DFT results

calcium bismuth niobate (Cmc21, #36) | r2SCAN+rVV10 | rigidity modulus 60 GPa | Young's modulus 144 GPa
AgAlSeS (Cc, #9) | DFT (r2SCAN) | rigidity modulus 19 GPa | Young's modulus 52 GPa
ScTi2N3 (P-3m1) | DFT (r2SCAN) | rigidity modulus 190 GPa | Young's modulus 461 GPa
Y4MnTe7 (Cm, #8) | DFT (r2SCAN) | rigidity modulus 24 GPa | Young's modulus 61 GPa
Sr5Bi3O (I4/mcm) | DFT (r2SCAN) | rigidity modulus 24 GPa | Young's modulus 59 GPa
Ni4AlSi3 (R3, #146) | DFT (PBEsol) | rigidity modulus 69 GPa | Young's modulus 185 GPa
Tm3Sb (P42/n, #86) | DFT (PBEsol) | rigidity modulus 32 GPa | Young's modulus 82 GPa
Bi6WO12 (R-3) | DFT (r2SCAN) | rigidity modulus 28 GPa | Young's modulus 74 GPa
TbNbRu2 (Fm-3m, #225) | DFT (r2SCAN) | rigidity modulus 65 GPa | Young's modulus 173 GPa
Y3CBi (Pm-3m) | r2SCAN+rVV10 | rigidity modulus 57 GPa | Young's modulus 139 GPa
rhombohedral arsenic telluride | r2SCAN+D4 | rigidity modulus 21 GPa | Young's modulus 51 GPa
AuSbS (Pnma) | r2SCAN+rVV10 | rigidity modulus 9 GPa | Young's modulus 26 GPa
Ti3Pd2 (I4/mmm) | DFT (r2SCAN) | rigidity modulus 53 GPa | Young's modulus 142 GPa
MgPdIn4 (I4/mcm, #140) | DFT (r2SCAN) | rigidity modulus 23 GPa | Young's modulus 62 GPa
CsNbB2O6 (Pmn21, #31) | DFT (r2SCAN) | rigidity modulus 27 GPa | Young's modulus 71 GPa
Mg2FeNb2O8 (C2/c, #15) | r2SCAN+U | rigidity modulus 62 GPa | Young's modulus 163 GPa
Cu2ZnIn2S5 (Cm, #8) | DFT (r2SCAN) | rigidity modulus 28 GPa | Young's modulus 76 GPa
Ca3LaGe2 (Pmc21, #26) | DFT (PBEsol) | rigidity modulus 21 GPa | Young's modulus 53 GPa
La4AgTe3 (P2/c) | r2SCAN+rVV10 | rigidity modulus 23 GPa | Young's modulus 61 GPa
CaB2C2 (I4/mcm, #140) | DFT (r2SCAN) | rigidity modulus 103 GPa | Young's modulus 248 GPa
Ba2CuO3 (Immm) | r2SCAN+rVV10 | rigidity modulus 42 GPa | Young's modulus 110 GPa
MgGa2GeN4 (I-42m, #121) | DFT (r2SCAN) | rigidity modulus 101 GPa | Young's modulus 254 GPa
Na2UTeO7 (Imma, #74) | DFT (r2SCAN) | rigidity modulus 32 GPa | Young's modulus 86 GPa
ZrSnTe4 (Cmc21, #36) | r2SCAN+rVV10 | rigidity modulus 17 GPa | Young's modulus 41 GPa
Re3Os13 (Amm2, #38) | DFT (r2SCAN) | rigidity modulus 248 GPa | Young's modulus 620 GPa
V3CP (Cmcm, #63) | DFT (PBEsol) | rigidity modulus 127 GPa | Young's modulus 325 GPa
AgMg2F5 (Cmcm) | DFT (r2SCAN) | rigidity modulus 30 GPa | Young's modulus 80 GPa
Pr3As2S (Immm, #71) | DFT (r2SCAN) | rigidity modulus 50 GPa | Young's modulus 124 GPa
Rb2Sn2O3 (I213, #199) | r2SCAN+rVV10 | rigidity modulus 17 GPa | Young's modulus 43 GPa
BaSrMgAs2 (Cmc21) | r2SCAN+rVV10 | rigidity modulus 26 GPa | Young's modulus 65 GPa
LiGdTe2 (R-3m) | DFT (r2SCAN) | rigidity modulus 19 GPa | Young's modulus 48 GPa
Pm2AgHg (Fm-3m, #225) | r2SCAN+rVV10 | rigidity modulus 23 GPa | Young's modulus 61 GPa